According to DFT-PBEsol, MgScAuPt (P4mm) has a mean density of states in a window of roughly ±0.2 eV centred on E_F of 0.448 states/eV per atom, an average Fermi velocity of 6.820 10⁵ m/s, a VRH shear modulus G of 39.07 GPa, a Hill-averaged Young's modulus of 105.1 GPa, an elastic constant C11 of 140.2 GPa and an elastic constant C12 of 105.7 GPa. According to PBEsol+D3(BJ), HgZnGe2Bi4 (I-4) has a mean density of states in a window of roughly ±0.2 eV centred on E_F of 0.158 states/eV per atom. According to DFT-HSE06, BaCaPd (P21/m) has a mean density of states in a window of roughly ±0.2 eV centred on E_F of 0.421 states/eV per atom, a VRH shear modulus G of 9.46 GPa, a Hill-averaged Young's modulus of 24.24 GPa, a Poisson's ratio ν_H in the Hill approximation of 0.281, a polycrystalline longitudinal sound velocity of 2.753 km/s and a v_t (polycrystal) of 1.520 km/s. According to DFT (LDA), WPt5 (P-62m) (+3% uniaxial strain along [1-100]) has a mean density of states in a window of roughly ±0.2 eV centred on E_F of 1.089 states/eV per atom. At the r2SCAN-L level, diyttrium carbide (Y2C) (P-3m1) shows a mean density of states in a window of roughly ±0.2 eV centred on E_F of 0.920 states/eV per atom and an average Fermi velocity of 2.112 10⁵ m/s. At the MS2 level, TaMoAu2 (Pmmm) shows a mean density of states in a window of roughly ±0.2 eV centred on E_F of 0.873 states/eV per atom and an average Fermi velocity of 4.379 10⁵ m/s. According to DFT-r2SCAN, Sc2AgIn (P4/mmm) (at 1 GPa) has a mean density of states in a window of roughly ±0.2 eV centred on E_F of 0.752 states/eV per atom and an average Fermi velocity of 3.403 10⁵ m/s. According to DFT (LDA), CsCl-type MnPd (-2% biaxial strain in the (110) plane) (remark: not the ground state) has a mean density of states in a window of roughly ±0.2 eV centred on E_F of 0.708 states/eV per atom, a DOS spin polarization near E_F of -55.88 %, a maximum local spin moment of 3.650 Bohr magnetons and an average in-plane stress (tensile positive) of -6.396 GPa. Measurements on unstrained MnPd (CuAuI type, P4/mmm) find an ordered moment of 4.4 μB (for Mn, 298 K, neutron diffraction). At the DFT-HSE06 level, LiZn2GaPb (I-4m2) (on the lattice of LiZn2GaAl) shows a mean density of states in a window of roughly ±0.2 eV centred on E_F of 0.160 states/eV per atom. At the DFT (LDA) level, ZrReS4 (Cm) shows a mean density of states in a window of roughly ±0.2 eV centred on E_F of 0.301 states/eV per atom. At the OFR2 level, Hf3TiSn2 (Fmm2) shows a mean density of states in a window of roughly ±0.2 eV centred on E_F of 0.401 states/eV per atom. At the WC level, Pb2ZnSe2Te (P-3m1) (on the lattice of Pb2CdSe2Te) shows a mean density of states in a window of roughly ±0.2 eV centred on E_F of 0.017 states/eV per atom. At the HSE12s+SOC level, lutetium monosilicide (LuSi) (Cmcm) (on the lattice of ScSi) shows a mean density of states in a window of roughly ±0.2 eV centred on E_F of 0.358 states/eV per atom and an average Fermi velocity of 6.099 10⁵ m/s. According to optB88-vdW, Ag2Ga2S3Te (P3m1) (at 1 GPa) has a mean density of states in a window of roughly ±0.2 eV centred on E_F of 0.319 states/eV per atom. At the DFT-PBEsol level, CuAl2Se4 (P-42m) shows a mean density of states in a window of roughly ±0.2 eV centred on E_F of 0.554 states/eV per atom, a VRH shear modulus G of 18.73 GPa, a Hill-averaged Young's modulus of 49.51 GPa, an elastic constant C11 of 61.13 GPa, an elastic constant C12 of 45.30 GPa and an elastic constant C13 of 33.56 GPa. According to r2SCAN+SOC, La3In2 (Immm) (-3.6% biaxial strain in the (010) plane, other dimensions held) has a mean density of states in a window of roughly ±0.2 eV centred on E_F of 0.689 states/eV per atom, a ΔE vs. the undeformed cell of 26.65 meV per atom and an average in-plane stress (tensile positive) of -3.978 GPa.